Si-doped m-Hf0.5Zr0.5O2 (space group P21/c), 6.25 cat.% Si, with uncompensated O vacancies at 1.56% of O sites (stress-free, one quasi-random Hf15Zr15Si2O63 cell) was studied in r2SCAN+rVV10, where its average transverse effective charge Z*T of Si equals 3.55 e, its average transverse effective charge Z*T of Hf equals 5.15 e, its average transverse effective charge Z*T of Zr equals 5.24 e and its average transverse effective charge Z*T of O equals -2.59 e.
Within r2SCAN+rVV10, tetragonal P42/nmc ZrO2 with Si substituting 6.25% of the cations (clamped to the polar phase's (001) plane at -1% biaxial strain, in its own lowest orientation, one quasi-random Zr30Si2O64 cell) (remark: the tetragonal cell is distorted, and is tetragonal only on average) is found to have an average transverse effective charge Z*T of Si of 3.93 e, an average transverse effective charge Z*T of Zr of 5.38 e and an average transverse effective charge Z*T of O of -2.64 e.
Within r2SCAN+rVV10, Si-alloyed polar Pca2₁ Hf0.5Zr0.5O2 with Si on 6.25% of cation sites ((111) film at 0% biaxial strain, one quasi-random Hf15Zr15Si2O64 cell) is found to have an average transverse effective charge Z*T of Si of 4.15 e, an average transverse effective charge Z*T of Hf of 5.23 e, an average transverse effective charge Z*T of Zr of 5.29 e and an average transverse effective charge Z*T of O of -2.59 e.
Within r2SCAN+rVV10, tetragonal (P42/nmc) HfO2 with Si on 6.25% of the cation sites, the dopants occupying adjacent cation planes in turn, normal to the b axis of the polar phase (stress-free, Hf30Si2O64 cell) is found to have an average transverse effective charge Z*T of Si of 3.72 e, an average transverse effective charge Z*T of Hf of 5.26 e and an average transverse effective charge Z*T of O of -2.58 e.
Si-doped m-ZrO2 (space group P21/c), 3.12 cat.% Si, with uncompensated O vacancies at 1.56% of O sites (stress-free, one quasi-random Zr31SiO63 cell) was studied in r2SCAN+rVV10, where its average transverse effective charge Z*T of Si equals 4.28 e, its average transverse effective charge Z*T of Zr equals 5.22 e and its average transverse effective charge Z*T of O equals -2.64 e.
Within r2SCAN+rVV10, (Ca, Si)-codoped w-Al0.67Sc0.33N with Ca on 2.08% and Si on 2.08% of cation sites (stress-free, one quasi-random Al30Sc16SiCaN48 cell) is found to have a mean BEC of Si perpendicular to c of 3.19 e, a mean transverse (Born) effective charge Z*T of Si for displacement and polarization along c of 3.37 e, a mean BEC of N perpendicular to c of -2.76 e and a mean transverse (Born) effective charge Z*T of N for displacement and polarization along c of -2.93 e.
monoclinic P21/c HfO2 doped with 12.5% Si on the cation sites (stress-free, one quasi-random Hf28Si4O64 cell) was studied in r2SCAN+rVV10 (remark: the monoclinic phase is strongly distorted), where its average transverse effective charge Z*T of Si equals 3.96 e, its average transverse effective charge Z*T of Hf equals 5.11 e and its average transverse effective charge Z*T of O equals -2.48 e.
Within r2SCAN+rVV10, Si-alloyed polar Pca2₁ HfO2 with Si on 3.12% of cation sites (stress-free, one quasi-random Hf31SiO64 cell) is found to have an average transverse effective charge Z*T of Si of 4.36 e, an average transverse effective charge Z*T of Hf of 5.19 e and an average transverse effective charge Z*T of O of -2.58 e.
Within r2SCAN+rVV10, monoclinic P21/c HfO2 doped with 9.38% Si on the cation sites (stress-free, one quasi-random Hf29Si3O64 cell) (remark: the monoclinic phase is strongly distorted) is found to have an average transverse effective charge Z*T of Si of 4.13 e, an average transverse effective charge Z*T of Hf of 5.09 e and an average transverse effective charge Z*T of O of -2.50 e.
Within r2SCAN+rVV10, polar orthorhombic (Pca21) HfO2 with Si on 3.12% of the cation sites and uncompensated vacancies on 3.12% of the O sites (stress-free, one quasi-random Hf31SiO62 cell) is found to have an average transverse effective charge Z*T of Si of 4.37 e, an average transverse effective charge Z*T of Hf of 5.10 e and an average transverse effective charge Z*T of O of -2.62 e.
tetragonal (P42/nmc) ZrO2 with Si on 18.8% of the cation sites (stress-free, one quasi-random Zr26Si6O64 cell) was studied in r2SCAN+rVV10 (remark: the tetragonal cell is distorted, and is tetragonal only on average), where its average transverse effective charge Z*T of Si equals 3.95 e, its average transverse effective charge Z*T of Zr equals 5.29 e and its average transverse effective charge Z*T of O equals -2.52 e.